crystal; symmetry; system; experiment; functional; remark; result
NiCu₄Al₂ intermetallic; R3m; -; -; DFT (PBE); -; formation energy per atom -0.09 eV atom⁻¹
LaPdGa2; Cmmm; -2% uniaxial strain along [001]; -; DFT (PBE); -; V/N 21.5 A^3/atom
BaPCl; I4mm; -; -; DFT (PBEsol); -; formation energy per atom -0.94 eV atom⁻¹
GaSb₁₁ (gallium antimonide); Cm; -; -; PET-MAD-S 1.6 (machine-learned potential); -; frequency of the lowest Γ-point optical mode (negative values denote imaginary frequencies) 32.04 cm^-1
SnSSe; -; 2D form, +2% biaxial strain in its plane; -; RPBE+D3+SOC; doubtful; ionization potential (IP) 6.31 eV
Sn₃ZnO₄ (tin zinc oxide); P1̄; -; -; PBE+D3(BJ); -; "hole eff. mass (directional harmonic avg.) 1.008 m₀; ΔE relative to the Pmm2 ordered structure (35% unlike pairs) -10.56 meV per atom"
B2 nickel monoaluminide; Pm3̄m; on the lattice of IrAl; -; LDA+SOC; -; magnetization M 0.00 Bohr magnetons per atom
WSnSe₄ (tungsten tin selenide); P3m1; -; -; DFT (LDA); -; V/N 22.2 A^3/atom
C; -; sheet, -2% uniaxial strain in its plane, at right angles to a shortest lattice vector; -; DFT (r2SCAN); doubtful: the k-mesh, or the interpolation on it, may be too coarse; "E(ε) − E(0) 12.10 meV per atom; uniaxial stress (tension positive) -7.267 N/m"
WC-type vanadium nitride; P6̄m2; -; VN (B1, Fm-3m): formation enthalpy -217.3 kJ/mol, or -1.126 eV/atom; PET-OMat-S (machine-learned potential); -; formation energy per atom -1.23 eV atom⁻¹
Sc₄In₃N₇ (scandium indium nitride); C2/m; -; -; DFT (PBEsol); -; hole eff. mass (directional harmonic avg.) 0.467 m₀
ordered Ta₀.₅Nb₀.₅N; Imm2; -; -; DFT (PBEsol); -; conduction-band effective mass 0.45 m₀
MgCdHg2Te4; Pmm2; -; -; DFT (r2SCAN); -; "unit-cell edge length a 4.641 Å; length of lattice vector b 9.272 Å; length of lattice vector c 6.507 Å; crystal density 6.216 g/cc; mean nearest-neighbour distance 2.819 Å; minimum first-shell coordination distance d_min of Hg 2.845 Å"
ordered MgS₀.₈Se₀.₂; R3m; -; -; MACE-MPA-0 (machine-learned potential); -; "Hill shear modulus 18.53 GPa; isotropic Young's modulus in the Voigt–Reuss–Hill (VRH) scheme 49.92 GPa; elastic stiffness constant C11 85.24 GPa; elastic stiffness constant C12 41.75 GPa; elastic stiffness constant C13 36.23 GPa; elastic stiffness constant C33 90.66 GPa"
MoW₂S₄Se₂; -; 2D form, +1% biaxial strain in its plane; -; DFT (PBEsol); doubtful; ionization potential (IP) 5.87 eV
RhAuCu2Zn4; Pmmm; -; -; DFT (PBE); -; mean density of states in a window of roughly ±0.2 eV centred on E_F 0.349 states/eV per atom
Ni₃Sn₃Sb (nickel tin antimonide); Cm; +1% biaxial strain in the (100) plane; -; DFT (PBE); -; "longest center-to-vertex distance in the Sn coordination polyhedron 3.025 Å; relative change in the (100) interplanar spacing -0.992 %"
Si₂O₃H₂; R3̄; -; -; DFT (LDA); -; theoretical E_g (direct) 6.233 eV
W7Mo; P-4m2; -3% uniaxial strain along [110]; -; EAM (force field); -; "E(ε) − E(0) 15.19 meV per atom; applied uniaxial stress (σ > 0 for tension) -9.654 GPa"
GeHf₅N₈; I4̄; -; -; PET-OMat-S (machine-learned potential); -; V/N 14.7 A^3/atom
WGeSi₂O₈; Pm; -; -; DFT (PBE); -; formation energy per atom -2.12 eV atom⁻¹
LaAgV2O6; P4/mmm; at 4 GPa; -; DFT (PBE); -; "mean density of states in a window of roughly ±0.2 eV centred on E_F 0.267 states/eV per atom; max. atomic spin moment m_s 0.740 Bohr magnetons"
Cd₂AsBr; P3m1; -; -; DFT (PBE); without LO-TO splitting; highest phonon wavenumber at q = 0 (without LO–TO splitting) 197 cm^-1
Ga3AlP4; Cm; +3% biaxial strain in the (001) plane, other dimensions held; -; MS2; -; conduction-band effective mass 0.18 m₀